Computed values

orthorhombic CuBiCl₄ in No. 65
functional: HSE06 hybrid DFT
calculated lowest direct band-gap energy E_dir: 2.188 eV

tetragonal SnSe₂ in No. 122
functional: PBE0@PBE
calculated lowest direct band-gap energy E_dir: 2.754 eV
experiment: SnSe2 (CdI2 type (C6), P-3m1): smallest direct gap 1.62 eV (direct transition, optical absorption)

hexagonal NaZnP in No. 186
functional: DFT (PBEsol)
lowest zone-center optical phonon frequency (negative if imaginary): 24.70 1/cm

orthorhombic ordered NiGe₀.₅Si₀.₅ in No. 25, biaxial ε∥ = +1%, (001) plane
functional: WC
calculated bandgap: 0.00 eV

monoclinic ordered W₀.₅Mo₀.₅O₂ in No. 8, at a pressure of 4 GPa
functional: GW (G0W0@PBE)
calculated lowest direct band-gap energy E_dir: 2.093 eV

rhombohedral ordered AlP₀.₅As₀.₅ in No. 160
functional: r2SCAN meta-GGA
formation energy per atom: -0.68 eV/atom

β-Si₃N₄, +2% uniaxial deformation along [0001]
functional: GFN1-xTB (tight binding)
strain-induced change in total energy: 4.441 meV/atom
uniaxial stress σ (positive in tension): 6.216 GPa

orthorhombic ordered Ga₀.₄In₀.₆P in No. 44
functional: MACE-MPA-0 (machine-learned potential)
lowest zone-center optical phonon frequency (negative if imaginary): 61.94 1/cm

tetragonal SrSnTi₂Se₆ in No. 123
functional: DFT (PBE)
remark: doubtful
density of states N(E) averaged over approximately EF ± 0.2 eV: 0.382 states/eV per atom

monoclinic TaMoIr₃Co₃ in No. 6
functional: DFT (PBE)
formation energy per atom: -0.33 eV/atom

tetragonal Ga₂Al₂B₃As₇ in No. 119, +2.4% uniaxial deformation along [100]
functional: DFT (PBEsol)
unit cell dimension c: 37.73 Å
mass per unit volume: 4.720 g/cm³
avg. NN distance rNN: 2.256 Å
minimum distance from Ga to its nearest neighbors: 2.395 Å
distance from Ga to its farthest first-shell neighbor: 2.409 Å
mean lateral strain ε_lat: -0.476 %

monoclinic Co₂PtNiSi₄ in No. 6, biaxial ε∥ = -1%, (010) plane
functional: vdW-DF-C09
average volume per atom: 12.5 Å³ per atom

orthorhombic Sb₂Te₃ in No. 62, +2.4% uniaxial deformation along [001]
functional: PBE+D3(BJ)
unit-cell edge length a: 12.34 Å
unit-cell edge length b: 4.192 Å
unit cell dimension c: 12.31 Å
mass per unit volume: 6.534 g/cm³
avg. NN distance rNN: 2.906 Å
minimum distance from Te to its nearest neighbors: 2.850 Å
experiment: unstrained Sb2Te3 (rhombohedral, R-3m): density 6.5 g/cm³

monoclinic ordered In₀.₅Ga₀.₅AlO₃ in No. 8, biaxial ε∥ = -0.5%, (001) plane
functional: HSE06@PBE
calculated bandgap: 4.53 eV

Ge2Ni2O5 in P-3m1
functional: DFT-LDA
net spin moment: 0.24 μB/atom

orthorhombic HfWO₅ in No. 25
functional: DFT (PBEsol)
average volume per atom: 14.0 Å³ per atom

alpha′-CoFe, at a pressure of 3 GPa
functional: DFT (PBEsol)
remark: without LO-TO splitting
highest phonon wavenumber at q = 0 (without LO–TO splitting): 264 1/cm

trigonal HfNbWC₃ in No. 156
functional: DFT (PBEsol)
density of states N(E) averaged over approximately EF ± 0.2 eV: 0.347 states/eV per atom

monoclinic ordered Sn₀.₁₂₅Si₀.₃₇₅Ge₀.₅ in No. 8
functional: DFT (PBE)
minimum distance from Si to its nearest neighbors: 2.401 Å
distance from Si to its farthest first-shell neighbor: 2.503 Å

rhombohedral InAlO₃ in No. 161
functional: SevenNet-0 (machine-learned potential)
formation energy per atom: -2.25 eV/atom

Ag2Ga2SeS3 in P1, P1 order with 50% unlike pairs
functional: MACE-MPA-0 (machine-learned potential)
average volume per atom: 23.6 Å³ per atom

orthorhombic TiNi in No. 51, at a pressure of 9 GPa
functional: DFT (PBEsol)
unit-cell edge length a: 4.172 Å
unit-cell edge length b: 2.618 Å
unit cell dimension c: 4.518 Å
mass per unit volume: 7.171 g/cm³
avg. NN distance rNN: 2.499 Å
experiment: TiNi (phase not stated) at ambient pressure: density 6.5 g/cm³ (shape-memory alloy)

tetragonal Sr₂AgGaO₄ in No. 123
functional: DFT (PBE)
average volume per atom: 15.7 Å³ per atom

Sn4SSeTe2 in Pm, +1.6% biaxial strain in the (001) plane
functional: MACE-MPA-0 (machine-learned potential)
remark: doubtful: it relaxed to a cell whose proportions differ from the given one's by over 8%
average volume per atom: 31.4 Å³ per atom